Computed values

alpha-Li₃N | HSE06 | unit-cell edge length a 3.595 Å | cell length c 3.839 Å [observed: a = 3.665, c = 3.889 Å]
MoSi2-type Hf2Cu (space group I4/mmm) | r²SCAN+D4 | unit-cell edge length a 3.153 Å | cell length c 11.123 Å [observed: a = 3.164, c = 11.153 Å (C11b)]